Computed values

r2SCAN predicts that BaNi₂P₄ [Cccm] has a ρ of 5.14 g/cc, an E_coh of 4.29 eV/atom and a density of states at the Fermi level of 0.372 per eV per atom.
r2SCAN gives beryllium carbide [Fm3̄m] a ρ of 2.47 g/cc, an energy above the lowest-energy combination of other phases of -289 meV/atom and an E_coh of 5.36 eV/atom. When Be2C (Fm-3m) is measured, the density is 2.4 g/cm³ and the cohesive energy is 5.12 eV per atom (cubic, atomization energy from thermochemical data at 298 K).